{"compound": "AlCu", "space_group": "R-3m", "method": "PBE+D3", "average DOS within approximately ±0.2 eV of the Fermi level [states/eV per atom]": 0.300, "Fermi-surface average of vF [10⁵ m/s]": 9.800}
{"compound": "Sr2PtO2S2", "space_group": "Imm2", "system": "-0.5% uniaxial strain along [001]", "method": "DFT-PBE", "remark": "doubtful", "average DOS within approximately ±0.2 eV of the Fermi level [states/eV per atom]": 0.136}
{"compound": "ordered Hf0.5Ti0.5Ge", "space_group": "Pmma", "method": "LDA (VWN)", "average DOS within approximately ±0.2 eV of the Fermi level [states/eV per atom]": 0.488}
{"compound": "SrAg2ZrSn2", "space_group": "R3m", "system": "+0.8% equibiaxial strain in (0001)", "method": "TPSS", "average DOS within approximately ±0.2 eV of the Fermi level [states/eV per atom]": 0.210}
{"compound": "W2In2PSi", "space_group": "Amm2", "method": "PBE+D3(BJ)", "average DOS within approximately ±0.2 eV of the Fermi level [states/eV per atom]": 0.482}
{"compound": "ordered Hf0.25Ti0.75Si", "space_group": "Pm", "system": "[100] axis strained by -4.5%, remaining dimensions unchanged", "method": "WC", "average DOS within approximately ±0.2 eV of the Fermi level [states/eV per atom]": 0.259}
{"compound": "Ga2CGe", "space_group": "P63/mmc", "method": "DFT-r2SCAN", "average DOS within approximately ±0.2 eV of the Fermi level [states/eV per atom]": 0.187}
{"compound": "Ru2IrAg", "space_group": "C2/m", "method": "TPSS", "average DOS within approximately ±0.2 eV of the Fermi level [states/eV per atom]": 1.321, "Fermi-surface average of vF [10⁵ m/s]": 3.019}
{"compound": "Cs2AgCoF6", "space_group": "Fm-3m", "method": "DFT (LDA)", "remark": "doubtful: the average over energy may be far from the value at the Fermi level itself, and can even change the other way", "average DOS within approximately ±0.2 eV of the Fermi level [states/eV per atom]": 0.991}
{"compound": "Pt2NiCuAl5", "space_group": "P3m1", "method": "DFT-PBE", "average DOS within approximately ±0.2 eV of the Fermi level [states/eV per atom]": 0.503}
{"compound": "Hf2S2SeTe", "system": "2D slab, -1.2% in-plane biaxial strain", "method": "DFT-PBEsol", "remark": "doubtful", "average DOS within approximately ±0.2 eV of the Fermi level [states/eV per atom]": 0.150}
{"compound": "NiRhCl6", "space_group": "C2", "method": "DFT (LDA)", "average DOS within approximately ±0.2 eV of the Fermi level [states/eV per atom]": 0.571, "DOS spin polarization near EF [%]": 97.62, "maximum local spin moment [μB]": 0.699}
{"compound": "Sc2MoN2O2", "space_group": "P-6m2", "method": "DFT-PBEsol", "average DOS within approximately ±0.2 eV of the Fermi level [states/eV per atom]": 0.426}
{"compound": "Rh3Si2", "space_group": "P-3m1", "system": "-2% equibiaxial strain in (0001)", "method": "WC", "average DOS within approximately ±0.2 eV of the Fermi level [states/eV per atom]": 0.248}
{"compound": "VSnSe4", "system": "2D slab, +2% uniaxial strain along the shortest lattice vector, other dimensions fixed", "method": "DFT-PBE", "average DOS within approximately ±0.2 eV of the Fermi level [states/eV per atom]": 0.483}
{"compound": "Pt6Ge2Si", "space_group": "P-6", "system": "-2.4% equibiaxial strain in (11-20)", "method": "DFT-r2SCAN", "average DOS within approximately ±0.2 eV of the Fermi level [states/eV per atom]": 0.180, "strain energy [meV atom⁻¹]": 3.624, "half-trace of the in-plane stress tensor (compression negative) [GPa]": -1.674}
{"compound": "Zn3Sb2 (trizinc diantimonide)", "space_group": "Pn-3m", "method": "DFT-PBE", "remark": "doubtful", "average DOS within approximately ±0.2 eV of the Fermi level [states/eV per atom]": 0.213}
{"compound": "PtSeS", "space_group": "P-3m1", "method": "PBE+D3(BJ)", "remark": "doubtful", "average DOS within approximately ±0.2 eV of the Fermi level [states/eV per atom]": 0.169}
{"compound": "NiTe (nickel monotelluride)", "system": "2D slab", "method": "DFT-PBE", "average DOS within approximately ±0.2 eV of the Fermi level [states/eV per atom]": 0.928}
{"compound": "Ta2AsP", "space_group": "Imm2", "method": "DFT-r2SCAN", "average DOS within approximately ±0.2 eV of the Fermi level [states/eV per atom]": 0.124}
{"compound": "Pb4C3Ge", "space_group": "P-4m2", "system": "at a pressure of 6 GPa", "method": "DFT-PBE", "average DOS within approximately ±0.2 eV of the Fermi level [states/eV per atom]": 0.151}
{"compound": "ZrReS2Te2", "space_group": "P-6m2", "method": "r²SCAN+D3(BJ)", "average DOS within approximately ±0.2 eV of the Fermi level [states/eV per atom]": 0.818, "DOS spin polarization near EF [%]": 0.58, "maximum local spin moment [μB]": 0.313}
{"compound": "Th2Cu", "space_group": "I4/mcm", "method": "DFT-PBEsol", "average DOS within approximately ±0.2 eV of the Fermi level [states/eV per atom]": 1.113}
{"compound": "ordered W0.6Mo0.4N", "space_group": "Cm", "system": "-1% equibiaxial strain in (100)", "method": "DFT-r2SCAN", "average DOS within approximately ±0.2 eV of the Fermi level [states/eV per atom]": 0.499, "strain energy [meV atom⁻¹]": 3.934, "half-trace of the in-plane stress tensor (compression negative) [GPa]": -6.315}
{"compound": "CsKMoF6", "space_group": "F-43m", "system": "+0.8% uniaxial strain along [111]", "method": "DFT (LDA)", "average DOS within approximately ±0.2 eV of the Fermi level [states/eV per atom]": 0.814, "DOS spin polarization near EF [%]": 100, "maximum local spin moment [μB]": 1.601, "strain energy [meV atom⁻¹]": -0.002, "σ (uniaxial, tension positive) [GPa]": 0.151}
{"compound": "Ge9Sn", "space_group": "R3m", "method": "DFT-PBE", "remark": "doubtful", "average DOS within approximately ±0.2 eV of the Fermi level [states/eV per atom]": 0.039}
{"compound": "Ti4C3N", "space_group": "Pm-3m", "method": "DFT-PBE", "average DOS within approximately ±0.2 eV of the Fermi level [states/eV per atom]": 0.219}
{"compound": "MnNi2Al", "space_group": "Fm-3m", "system": "+3% uniaxial strain along [001]", "method": "DFT (LDA)", "average DOS within approximately ±0.2 eV of the Fermi level [states/eV per atom]": 0.712, "Fermi-surface average of vF [10⁵ m/s]": 3.945, "DOS spin polarization near EF [%]": -34.27, "maximum local spin moment [μB]": 3.074}
{"compound": "HfTiCo3GeSi3", "space_group": "Pm", "system": "sheared by +2.25% between the [010] and [001] axes", "method": "DFT-PBE", "average DOS within approximately ±0.2 eV of the Fermi level [states/eV per atom]": 0.693, "strain energy [meV atom⁻¹]": 1.412, "shearing stress [GPa]": 1.479}
{"compound": "Ge2TiSbTe5", "space_group": "P3m1", "system": "-3% [11-20] uniaxial strain", "method": "rev-vdW-DF2", "remark": "doubtful", "average DOS within approximately ±0.2 eV of the Fermi level [states/eV per atom]": 0.435, "DOS spin polarization near EF [%]": 61.60}
{"compound": "ThSbSe", "space_group": "P4/nmm", "system": "on the lattice of ThSbTe", "method": "AM05", "average DOS within approximately ±0.2 eV of the Fermi level [states/eV per atom]": 0.495}
{"compound": "CaLaAg4Ge4", "space_group": "C2/m", "method": "DFT-PBE", "average DOS within approximately ±0.2 eV of the Fermi level [states/eV per atom]": 0.315}